First-principles data

Q: What does r²SCAN give for ordered In0.6Al0.4P (C2/m)?
A: The lattice constant a is 12.54 Å, the lattice constant b is 3.743 Å, the lattice constant c is 9.280 Å, the density is 4.869 g/cm³, the mean distance to the nearest neighbour is 2.591 Å and the β of the conventional cell is 120.0 °.

Q: What does GGA-PBEsol give for NdRh2Cd (Pmma)?
A: The volume is 19.9 Å³ per atom.

Q: What does M08-HX give for YInCu2Te4 (P2/m)?
A: The onset of strong absorption (10 per μm) is 3.205 eV, the reflectance at 589 nm is 24.19 %, the refractive index at 589 nm is 2.936, the extinction coefficient at 589 nm is 0.000, the refractive index at 193 nm is 2.580 and the extinction coefficient at 193 nm is 2.145.

Task: estimate the rSCAN result for HfTeF2 (Pmmn).
Answer: calculated band gap 0.58 eV

Task: estimate the LDA (VWN) result for lithium niobite (LiNbO2) (ε = +3% along [1-100], all other strain components zero).
Answer: calculated smallest direct gap 1.381 eV

Q: What does GGA-PBEsol give for Sc3BiN (Pm-3m)?
A: The Poisson's ratio (Hill average) is 0.290, the longitudinal speed of sound in a polycrystal is 5.153 km/s, the transverse speed of sound in a polycrystal is 2.801 km/s and the elastic Debye temperature is 357.6 K.

Task: estimate the SevenNet-0 (machine-learned potential) result for V4WC4N (R-3m).
Answer: formation energy -0.48 eV per atom

Task: estimate the GGA-PBEsol result for VCo3Se6 (R-3).
Answer: volume 16.8 Å³ per atom

Q: What does GGA-PBEsol give for LiHg2TlTe4 (C2)?
A: The volume is 33.9 Å³ per atom.

Q: What does rVV10 give for C12H14MnN4O14 (P-1) (P = 0.5 GPa) (remark: without LO-TO splitting)?
A: The highest zone-center phonon is 3525 cm⁻¹.

Task: estimate the r²SCAN result for TaCo3Al2 (P4/mmm) (remark: without LO-TO splitting).
Answer: highest zone-center phonon 396 cm⁻¹

Q: What does HSE give for RuB (P-6m2) (+1.6% uniaxial strain along [11-20], other dimensions held)?
A: The density of states within about 0.2 eV of the Fermi level is 0.197 states/eV per atom and the mean Fermi velocity is 9.286 10⁵ m/s.

Task: estimate the r²SCAN result for In4N2PAs (Pm).
Answer: density of states within about 0.4 eV of the Fermi level 0.038 states/eV per atom and energy relative to the Pmm2 order -64.47 meV/atom

Q: What does GGA-PBEsol give for TaTiSi2 (R-3m) (with the lattice vectors of TaMoSi2)?
A: The density of states within about 0.2 eV of the Fermi level is 0.585 states/eV per atom and the mean Fermi velocity is 4.196 10⁵ m/s.

Task: estimate the r²SCAN result for Ru2Te (P63/mmc).
Answer: elastic constant C33 231.7 GPa, elastic constant C44 61.08 GPa, Poisson's ratio (Hill average) 0.373, longitudinal speed of sound in a polycrystal 4.933 km/s, transverse speed of sound in a polycrystal 2.218 km/s and elastic Debye temperature 285.8 K

Q: What does OFR2 give for WPtS2Se2 (Pm) (remark: doubtful: it includes the strain energy of another functional's geometry)?
A: The formation energy is -0.31 eV per atom.

Task: estimate the r²SCAN result for Hf4Al3 (P6/mmm) (+4.5% biaxial strain in the (0001) plane, other dimensions held).
Answer: mean distance to the nearest neighbour 2.835 Å, shortest distance from Hf to its first shell of neighbours 2.606 Å and longest distance from Hf to its first shell of neighbours 3.467 Å

Task: estimate the v2-sregTM result for VPt3 (Pm-3m) (P = 6 GPa).
Answer: density of states within about 0.2 eV of the Fermi level 0.944 states/eV per atom, mean Fermi velocity 2.760 10⁵ m/s, spin polarisation near the Fermi level 68.32 % and largest spin moment on one atom 1.426 μB
Experiment gives VPt3 (phase not stated) at ambient pressure an ordered moment of 1 μB (for V, 1.7 K, atomically ordered).

Q: What does GGA-PBEsol give for Au2InO4 (I41/a)?
A: The volume is 12.3 Å³ per atom.

Task: estimate the r²SCAN result for Ag10AlCd (C2/m) (-2.25% biaxial strain in the (010) plane).
Answer: volume 17.0 Å³ per atom

Task: estimate the r²SCAN result for TaMo3Ru10Co2 (I4/mmm) (P = 10 GPa).
Answer: lattice constant a 5.341 Å, lattice constant c 14.96 Å, density 12.43 g/cm³, mean distance to the nearest neighbour 2.618 Å, shortest distance from Ru to its first shell of neighbours 2.598 Å and longest distance from Ru to its first shell of neighbours 2.724 Å

Task: estimate the optB88-vdW result for C5H4N2Se2 (P21/m) ((010) plane strained biaxially by +2%).
Answer: calculated band gap 0.00 eV

Task: estimate the rVV10 result for C6Cl4S4 (P21/c) (uniaxially strained by -1.2% along [001]).
Answer: electron effective mass 1.59 electron masses

Q: What does GGA-PBEsol give for Mg5Sn2 (C2/m) (with the lattice vectors of In5Sn2)?
A: The calculated band gap is 0.00 eV.